ordered MoSe₀.₂₅Te₁.₇₅ (P3m1)
functional: HSE06@PBE
calculated band gap: 0.89 eV

BiNbLi₂O₆ (R3), -1% uniaxial strain along [0001]
functional: HSE06@PBE
calculated band gap: 3.02 eV

ordered Cd₀.₅Zn₀.₅Cl₂ (C2/m), -1.2% biaxial strain in the (100) plane
functional: PBE+D3(BJ)
calculated band gap: 3.73 eV

CsCl-type KBr
functional: GW (G0W0 from PBE)
calculated band gap: 6.50 eV
measured: KBr (Fm-3m): band gap = 7.4 eV

Nb2CAs MAX phase (P63/mmc), +1.5% biaxial strain in the (0001) plane, other dimensions held
functional: DFT (LDA)
calculated band gap: 0.00 eV
measured: unstrained Nb2CAs (MAX phase, P63/mmc): band gap = 0 eV (a metal, no gap)

ZnSiN2 (P3m1), +3% biaxial strain in the (11-20) plane
functional: GW (G0W0 from PBE)
calculated band gap: 1.30 eV

rhombohedral Bi₂Se₃, +3% biaxial strain in the (0001) plane
functional: PBE0
calculated band gap: 0.90 eV
measured: unstrained Bi2Se3 (tetradymite, R-3m): band gap = 0.27 eV (298 K)

α-quartz SiO₂
functional: DFT-HSE06
calculated band gap: 8.02 eV
measured: band gap = 9.0 eV (quartz, approximate)